DFT results

| formula | space group | theory | remark | result |
|---|---|---|---|---|
| PdSe | P42/mmc | DFT (r2SCAN) | - | net magnetic moment μ 0.00 Bohr magnetons per atom |
| CaBi4O9 | No. 13 | AMSET without the carriers' screening of phonons (r2SCAN's bands fitted to HSE06's, with spin-orbit coupling) | - | AMSET-calculated electron mobility μ_e at 900 K 1 cm2/V·s; maximum n-type power factor at 900 K (AMSET) 1.8 μW/(cm K²); thermoelectric power from AMSET for 10¹⁹ electrons/cm³ at 900 K -486 uV/K; ZT at optimal n-type doping (T = 900 K, assumed κ_L) 0.15; electron mobility μ_e at 900 K along the second-highest-mobility axis (AMSET) 1 cm2/V·s; 1/τ_POP (electrons, pure crystal, 900 K) 751.9 per ps |
| α-FeP4 | P21/c | DFT (r2SCAN) | - | highest principal lattice thermal conductivity (LTC) at 300 K from an r2SCAN phonon BTE calculation 37.97 W/m-K |
| HfZr7 | No. 71 | the Boltzmann equation for a metal (r2SCAN, scaled by Ziman's formula, with PBEsol's spin-orbit correction) | - | r2SCAN Ziman electron-phonon resistivity at 77 K, SOC-corrected where applicable 27.24 μΩ cm |
| HgAu2GeTe3Se | No. 8 | r2SCAN+rVV10 | - | net magnetic moment μ 0.00 Bohr magnetons per atom |
| Ag2Ga2TeSe3 | No. 5 | hybrid DFT (HSE06) | - | calculated E_g^dir 1.32 eV; calculated band-gap energy (incl. SOC) 1.22 eV; ρ_calc 5.64 g/cm^3; energy above the convex hull of competing phases 9 meV/atom |
| Ag3CuIn4Te8 | No. 81 | AMSET without the carriers' screening of phonons (r2SCAN's bands fitted to HSE06's, with spin-orbit coupling) | - | polar optical phonon (POP) fraction of intrinsic electron scattering at 300 K 96 %; thermoelectric power factor (PF) anisotropy ratio, best/worst axis, with electron doping optimised for the best axis (AMSET, T = 300 K) 1.1; maximum n-type power factor along the best axis at 300 K (AMSET) 5.8 μW/(cm K²); electrical conductivity at an electron concentration of 10¹⁹ cm⁻³ and 300 K (AMSET) 928 S/cm; AMSET-calculated mobility at 300 K for an electron concentration of 10¹⁹ cm⁻³ 579 cm2/V·s |
| YInTe2 | No. 166 | r2SCAN+rVV10 | without scattering by electrons | r2SCAN phonon thermal conductivity in the a direction at 300 K from Boltzmann transport theory 1.49 W/m-K; component of the lattice thermal conductivity tensor along b at 300 K (DFT-r2SCAN, BTE) 1.49 W/m-K; lattice contribution to the c-axis thermal conductivity at 300 K from Boltzmann transport theory at the r2SCAN level 1.12 W/m-K; κ_L (avg., isotopically pure, 300 K, r2SCAN-BTE) 1.37 W/m-K; highest principal lattice thermal conductivity (LTC) at 300 K from an r2SCAN phonon BTE calculation 1.49 W/m-K |